{"compound": "the reaction MoF6* + Si* → MoF5* + SiF* on Si-terminated hexagonal MoSi2(10-11)", "method": "rev-vdW-DF2", "remark": "this method puts whole depositions too far uphill; the surface itself rearranges", "reaction energy (each species adsorbed separately) [eV]": -1.02}
{"compound": "clean ruthenium (0001) surface", "system": "reaction Hf(OtBu)4 → C16H35HfO4* + H* (by C-H scission; Hf(OtBu)4 = tetrakis(tert-butoxo)hafnium) at a full inhibitor layer of 3-hexyne (bound by hexyne → C6H9* + ½ H2; 3.2 per nm²), less one molecule per cell,, 10 Pa gas pressure, 1.57 nm² cell", "method": "transition-state theory on optB88-vdW//r²SCAN+rVV10", "remark": "not checked against measurements; assumes that the H is carried off; with estimated vibrations", "log10 of the net rate per site in s⁻¹, ignoring competing reactions (150 °C)": -10.4, "log10 of the net rate per site in s⁻¹, ignoring competing reactions (250 °C)": -9.5, "log10 of the net rate per site in s⁻¹, ignoring competing reactions (350 °C)": -8.8}
{"compound": "reactant complex of the gas-phase reaction Ru(cyclo[CHCHCHCHN])(EtCp) + Si(NH2)4 → Ru(EtCp)(NH2) + Si(NH2)3(cyclo[NCHCHCHCH])", "system": "singlet; second reactant: a molecular model of an amino group; surface modeled: silicon nitride", "method": "ωB97X-D3(BJ)", "Ru-N distance (bond that the reaction breaks) [Å]": 2.18, "Ru-N Mayer bond order (bond that the reaction breaks)": 0.40, "Si-N distance (bond that the reaction breaks) [Å]": 1.72, "Si-N Mayer bond order (bond that the reaction breaks)": 1.13, "Ru-N distance (bond that the reaction forms) [Å]": 4.10, "Ru-N Mayer bond order (bond that the reaction forms)": 0.00}
{"compound": "the gas-phase dissociative electron attachment e⁻ + ZrBr3 → ZrBr2 + Br⁻", "method": "r²SCAN-D4//ωB97X-D3(BJ)", "remark": "not checked against measurements", "thermochemical threshold energy at 0 K [eV]": 1.29}
{"compound": "Rh (rhodium)", "space_group": "Fm-3m", "system": "free-standing 1.76 nm thick (111) film, slab of 8 atomic layers, ordered H adlayer (8 atoms/nm²) on the top surface", "method": "RPBE on rescaled r²SCAN geometries", "remark": "not checked against measurements; for the clean film: the relaxation wasn't fully converged", "adsorption energy per H atom (against ½ H2, negative if bound, without zero-point energy) [eV]": -0.37}
{"compound": "a-InGaZnO (In:Ga:Zn = 2:3:1)", "system": "O atom (bonded to 1 In, 1 Ga and 1 Zn at 1.80 to 2.16 Å), undefected host, quenched structure no. 1", "method": "r2SCAN", "remark": "such values missed their lab check; a learned potential made the glass", "quadrupole coupling C_Q of ¹⁷O [MHz]": 4.19, "field-gradient asymmetry η": 0.89}
{"compound": "reaction Rh(acac)* + H* → Rh* + Hacac* on Si-terminated MnP-type RhSi(011) (axes b < a < c)", "system": "Hacac: acetylacetone (enol), acac: acetylacetonate", "method": "rev-vdW-DF2", "remark": "the saddle is only one stage's, and another may be higher; the barrier may be far too high, as the path may not begin at the reactant's lowest pose; DFT didn't follow the whole path", "Rh-O distance in the transition state (breaking bond) [Å]": 2.24, "O-H distance in the transition state (forming bond) [Å]": 1.28, "magnitude of the transition state's imaginary frequency (rigid slab) [cm-1]": 1004, "net Bader charge on the adsorbate in the transition state [e]": -0.95, "zero-point correction to the forward barrier [eV]": -0.08}
{"compound": "aqueous cleavage of the Si-O bond of Si(OPO(OH)2)(OSiH3)2-OSiH3 (a cluster model of SiO2) by water (helped by H3PO4)", "system": "with 3 extra explicit water molecules and 1 M etchant, via an associative route other than the lowest route identified", "method": "PBE0-D3(BJ)/SMD//B3LYP-D4", "remark": "this method missed its lab check", "Gibbs energy barrier at 25 °C (largest rise from the reactants or any minimum reached first) [kJ/mol]": 55.2}
{"compound": "gaseous ZnCp2", "system": "name: bis(cyclopentadienyl)zinc", "method": "ωB97M-V without VV10//ωB97X-D3(BJ)", "remark": "not checked against measurements", "mean static electronic polarizability [Å³]": 19.8}
{"compound": "C11b WSi2 grain boundary (asymmetric, 59°, planes (-9 3 4)/(7 -1 -16))", "method": "PBEsol", "remark": "not checked against measurements; a lower structure may exist", "grain boundary energy [J/m²]": 2.4}
{"compound": "clean platinum (111) surface", "system": "reaction Ru(tmm)(CO)3 → Ru(tmm)(CO)2* + CO* (Ru(tmm)(CO)3 = tricarbonyl(trimethylenemethane)ruthenium) at a full inhibitor layer of ethanol (bound by EtOH → C2H5O* + ½ H2; 4.2 per nm²), less one molecule per cell,, 10 Pa gas pressure, 1.67 nm² cell", "method": "transition-state theory on r²SCAN+rVV10", "remark": "not checked against measurements; from a constrained structure, not a true saddle; the product can fall back, so it assumes a further step that takes 1 s; the top may be a constrained point on the way into the layer; with estimated vibrations", "log10 of the net rate per site in s⁻¹, ignoring competing reactions (150 °C)": -6.1, "log10 of the net rate per site in s⁻¹, ignoring competing reactions (250 °C)": -7.5, "log10 of the net rate per site in s⁻¹, ignoring competing reactions (350 °C)": -8.5}
{"compound": "InN (indium nitride)", "space_group": "P63mc", "system": "Be on In's site at the I2 stacking fault on (0001), charge state -1", "method": "r2SCAN", "remark": "not checked against measurements", "segregation energy (on the site nearest the fault plane, negative if bound, from the side of the polar fault on which the guest's energy is lower) [eV]": 0.119, "segregation energy (on the lowest site near the fault, negative if bound, from the side of the polar fault on which the guest's energy is lower) [eV]": 0.011}